compound	symmetry	theory	adsorption energy of F by r2SCAN [eV]
Hf5 N6 Sc1	C2/m, no. 12	DFT-r2SCAN	-2.864